Simulation summary

When KFeIO6 [P312] is calculated with DFT-r2SCAN (remark: the magnetic order is undecided), the net moment is 0.22 μB/atom.
When Sr8NiSn [P-6m2] is calculated with DFT-r2SCAN, the net moment is 0.00 μB/atom.
When Li5Mn2P4 [I-4] is calculated with DFT-r2SCAN, the net moment is 0.64 μB/atom.
When ZrHgZn [P6_3/mmc] is calculated with DFT-r2SCAN (remark: the magnetic order is undecided), the net moment is 0.10 μB/atom.
We ran r2SCAN+U on Lu4Fe3O12 [C2] and found that its net moment is 0.11 μB/atom.
We ran r2SCAN+U on GdScWO6 [P2/c] and found that its net moment is 0.00 μB/atom.
We ran DFT-r2SCAN on V2MoB2 [P4/mbm] and found that its net moment is 0.00 μB/atom.
We ran DFT-r2SCAN on LiZn2InSe4 [Pc] and found that its net moment is 0.00 μB/atom.
We ran r2SCAN+rVV10 on CsPt4Sb2 [Cmmm] and found that its net moment is 0.00 μB/atom.
We ran DFT-r2SCAN on LiCuGe [Fmmm] and found that its net moment is 0.00 μB/atom.
We ran r2SCAN+rVV10 on Rb6CdO4 [P6_3mc] and found that its net moment is 0.00 μB/atom.
When WPt [P4/mmm] is calculated with DFT-PBE, the net moment is 0.00 μB/atom.
We ran DFT-PBE on Ag2Ba9S8 [R-3m] and found that its net moment is 0.00 μB/atom.
When LaNiZn [Pnma] is calculated with DFT-PBE, the net moment is 0.00 μB/atom.
When Li3SbS4 [R3c] is calculated with DFT-PBEsol, the net moment is 0.00 μB/atom.
We ran PBE0 on BaSrZn4P4 [P4/mmm] and found that its net moment is 0.00 μB/atom.
We ran r2SCAN+rVV10 on Ca2BeMoN4 [I-4] and found that its net moment is 0.00 μB/atom.
When ErMnC2 [Amm2] is calculated with DFT-r2SCAN (remark: 4f moments left out), the net moment is 0.62 μB/atom.
We ran DFT-r2SCAN on vacancy-ordered double perovskite cesium hexachloroplatinate and found that its net moment is 0.00 μB/atom.
We ran DFT-PBE on CoAlF6 [Fm-3m] and found that its net moment is 0.00 μB/atom.
We ran DFT-r2SCAN on CoPd [P-6m2] and found that its net moment is 1.14 μB/atom. Experimentally, CoPd (phase not stated) has a saturation moment per atom of 1.16 μB.
When LiTaSiO5 [C2/c] is calculated with DFT-r2SCAN, the net moment is 0.00 μB/atom.
We ran r2SCAN+U on pseudobrookite-type magnesium dititanate and found that its net moment is 0.00 μB/atom.
When Li5HgTl [R3m] is calculated with DFT-r2SCAN, the net moment is 0.00 μB/atom.